1. gallium aluminum nitride GaAlN2 [P3m1, #156]: fully quasi-harmonic phonons in HSE06 (with r2SCAN's k-mesh correction) mean linear thermal expansion at 300 K in the full quasi-harmonic approximation by HSE06 3.3 10⁻⁶/K